{"formula": "amorphous indium zinc oxide with an atomic In:Zn ratio of 1:1", "case": "Zn atom (bonded to 5 O; to 4 O without the defect; 2.11 Å from the defect) at an O vacancy holding one H (charge +1; as H on metal; the missing O was bonded to 1 In and 3 Zn; nearest metals Zn at 1.9 Å, Zn at 2.0 Å, Zn at 2.1 Å, Zn at 2.7 Å and In at 3.0 Å)", "xc": "r2SCAN", "remark": "not checked against measurements; a learned potential made the glass; includes a lasting rearrangement of the glass; without the cell's charged background, about 0.2 eV higher per unit of positive charge; with the core hole its sign may differ", "initial-state Zn 1s binding-energy shift (relative to its element's mean in the defect-free film) [eV]": -0.12, "initial-state Zn 1s binding-energy shift (relative to the same atom without the defect) [eV]": -0.14}
{"formula": "amorphous 2:1:1 indium-gallium-zinc oxide", "case": "Zn atom (bonded to 3 O; to 4 O without the defect; 2.80 Å from the defect) at interstitial H (charge -1; as a hydroxyl; nearest metals In at 2.5 Å, In at 2.7 Å, Zn at 2.8 Å, Zn at 2.8 Å and In at 2.9 Å)", "xc": "r2SCAN", "remark": "not checked against measurements; a learned potential made the glass; the structure isn't a minimum in HSE06; metals trap two of the electrons, and in HSE06 such forms are almost never as stable as charge +1; includes a lasting rearrangement of the glass; without the cell's charged background, about 0.2 eV higher per unit of positive charge; with the core hole its sign may differ", "initial-state Zn 1s binding-energy shift (relative to its element's mean in the defect-free film) [eV]": 0.61, "initial-state Zn 1s binding-energy shift (relative to the same atom without the defect) [eV]": 0.85}
{"formula": "amorphous indium zinc oxide with an atomic In:Zn ratio of 1:3", "case": "Zn atom (neighbours O at 1.94, 1.94, 2.00 and 2.14 Å; nearest metal Zn at 2.90 Å; 3.81 Å from the defect) at interstitial H (charge +1; as a hydroxyl; nearest metals Zn at 2.3 Å, Zn at 2.4 Å, Zn at 2.4 Å, Zn at 2.6 Å and Zn at 2.6 Å)", "xc": "r2SCAN", "remark": "not checked against measurements; a learned potential made the glass; without the cell's charged background, about 0.2 eV higher per unit of positive charge; with the core hole its sign may differ", "initial-state Zn 1s binding-energy shift (relative to its element's mean in the defect-free film) [eV]": 0.20, "initial-state Zn 1s binding-energy shift (relative to the same atom without the defect) [eV]": 0.37}
{"formula": "glassy InGaZnO4", "case": "Zn atom (bonded to 4 O; 3.68 Å from the defect) at an O vacancy (charge 0; the missing O was bonded to 2 Ga and 1 Zn; nearest metals Ga at 1.4 Å, Ga at 1.5 Å, Zn at 2.8 Å, In at 2.9 Å and In at 3.4 Å)", "xc": "r2SCAN", "remark": "not checked against measurements; a learned potential made the glass; includes a lasting rearrangement of the glass; with the core hole its sign may differ", "initial-state Zn 1s binding-energy shift (relative to its element's mean in the defect-free film) [eV]": 0.25, "initial-state Zn 1s binding-energy shift (relative to the same atom without the defect) [eV]": 0.30}